DFT results

Ti3ZnN [Cmcm] was studied in DFT-r2SCAN, where its imaginary part of the interband dielectric function at 3 eV equals 14 and its imaginary part of the interband dielectric function at 5 eV equals 8.1. Within DFT-r2SCAN, LaCu2Al [R-3m] is found to have an imaginary part of the interband dielectric function at 0.5 eV of 50, an imaginary part of the interband dielectric function at 0.75 eV of 43, an imaginary part of the interband dielectric function at 1 eV of 35, an imaginary part of the interband dielectric function at 1.25 eV of 23, an imaginary part of the interband dielectric function at 1.5 eV of 26 and an imaginary part of the interband dielectric function at 2 eV of 10. Cu2HgSnTe2S2 [Fmm2] was studied in r²SCAN+rVV10, where its imaginary part of the interband dielectric function at 3 eV equals 6.6 and its imaginary part of the interband dielectric function at 5 eV equals 8.8. Within DFT-r2SCAN, Y3Ni2 [Cmmm] is found to have an imaginary part of the interband dielectric function at 3 eV of 11 and an imaginary part of the interband dielectric function at 5 eV of 4.8.